AlPO4 (space group P-4n2) was studied in r²SCAN+rVV10, where its G-modulus equals 20 GPa and its E equals 46 GPa. When AlPO4 (α-quartz type, P3121) is measured, the shear modulus is 33.02 GPa (298 K, Hill average from single-crystal constants, ultrasonic pulse).
Within r2SCAN, Mo3MnFe2NH2 (space group Fd-3m) is found to have a G-modulus of 88 GPa and an E of 232 GPa.
Within r2SCAN, Sc2MgS4 (space group Cmcm) is found to have a G-modulus of 25 GPa and an E of 67 GPa.
Al4CuMn4Ge (space group P4/m) was studied in r2SCAN, where its G-modulus equals 73 GPa and its E equals 176 GPa.
Within r2SCAN, Fe3Se4 (space group C2/m) is found to have a G-modulus of 15 GPa and an E of 39 GPa.
Within r²SCAN+U, GaFeZn7O10 (space group R3m) is found to have a G-modulus of 45 GPa and an E of 123 GPa.
Within r2SCAN, ScTiVN3 (space group Imm2) is found to have a G-modulus of 183 GPa and an E of 441 GPa.
Mo2FeNi3Si3 (space group Pnma) was studied in r2SCAN, where its G-modulus equals 93 GPa and its E equals 244 GPa.
Sc2V5Co6Sb7 (space group I-4m2) was studied in PBEsol, where its G-modulus equals 57 GPa and its E equals 150 GPa.
lautite (CuAsS) (space group Pnma) was studied in r2SCAN, where its G-modulus equals 34 GPa and its E equals 90 GPa.
PrH3 (space group Pmmn) was studied in r2SCAN, where its G-modulus equals 50 GPa and its E equals 123 GPa.
Within r²SCAN+U, VCuKF7 (space group C2/c) is found to have a G-modulus of 17 GPa and an E of 45 GPa.
Within r2SCAN, IrO3H3 (space group P212121) is found to have a G-modulus of 52 GPa and an E of 134 GPa.
Within r²SCAN+U, Rh2AlFeO6 (space group P-6m2) is found to have a G-modulus of 96 GPa and an E of 252 GPa.
Rh2O3(II)-type Fe2O3 was studied in r²SCAN+U, where its G-modulus equals 96 GPa and its E equals 250 GPa. Experiment gives Fe2O3 (hematite, R-3c) a Young's modulus of 200 GPa (approximate). Experiment gives Fe2O3 (trigonal, R-3c) a shear modulus of 93 GPa (polycrystal, 293 K, isotropic average from single-crystal data).
Within r²SCAN+U, RhMnLiO4 (space group P4122) is found to have a G-modulus of 64 GPa and an E of 166 GPa.